Computed values

Hf₃O₈Sn (P-1) / r2SCAN+rVV10 / bulk modulus: 197 GPa
AlN₂Ti₄ (130) (Cmcm) / the study of adsorption in HSE06 (starting from r2SCAN's structures) / adsorption energy of H by HSE06: -1.20 eV / adsorption energy of OH by HSE06: -1.943 eV / adsorption energy of H less that of OH by HSE06: 0.74 eV
AlO₆Sc₃ (R-3) / r2SCANh / net magnetic moment: 0.0 μB/atom
HNSc₂ (P3m1) / r²SCAN (remark: the magnetic order is undecided) / largest atomic moment: 0.13 μB / magnetisation: 0.16 T / size of the spin polarisation at Fermi level: 12 %
Hf₂MoO₆ (P-1) / HSE / computed least direct gap: 1.84 eV
CeGaNi₂ (Pnma) / r2SCAN+rVV10 / mean surface energy of the equilibrium shape: 1.651 J/m² / share of the equilibrium shape on its main form of face: 16 % / flatness of the equilibrium shape: 1.01 / elongation of the equilibrium shape: 1.15 / sphericity of the equilibrium shape: 0.97 / formation energy of a 5 nm particle: -0.265 eV per atom
D023 InPd₃ / r²SCAN / density: 11.28 g/cm³ / energy above competing phases: -23 meV/atom / cohesive energy: 4.18 eV/atom / states at Fermi level: 0.19 per eV per atom
Gd₂Sn₃Tl₃ (001) (Pmmm) / r²SCAN / adsorption energy of whole H2 in r2SCAN: -0.19 eV
In₂N₃Ti₅ (R-3m) / GGA-PBEsol / density: 6.50 g/cm³ / energy above competing phases: 11 meV/atom / states at Fermi level: 0.60 per eV per atom
Pt₁₅RuSi₈ (F-43m), dilute solid solution of ruthenium / r²SCAN / heat of solution of the dopant: -0.75 eV / heat of solution of the dopant at saturation: -0.32 eV / change of volume by one atom of the dopant: -2.1 Å³ / binding energy of the dopant with a vacancy: -0.23 eV
BiIn₂ (P6₃/mmc) / r2SCAN+rVV10 / computed band gap: 0.0 eV
β-Zn2V2O7 (C2/m) / r²SCAN / density: 4.30 g/cm³ / energy above competing phases: 23 meV/atom / cohesive energy: 5.15 eV/atom